Calculated properties

formula & space group & case & method & remark & 1/(e·abs(mean R_H)) at 295 K [×10²² cm⁻³] & ratio of Hall mobility to mean free path (in nm) at 295 K [cm2/V·s] \\
\hline
SrAuCd & Pnma, orthorhombic & r2SCAN structure, axes b < a < c & LAK + Boltzmann transport with a constant mean free path & the same calculation in r2SCAN missed its lab check & 6.32 & 0.519 \\
PdAl₂ & Fm3̄m, cubic & r2SCAN structure & r2SCAN+SOC + Boltzmann transport with a constant mean free path & the same calculation in r2SCAN missed its lab check & 11.6 & 0.680 \\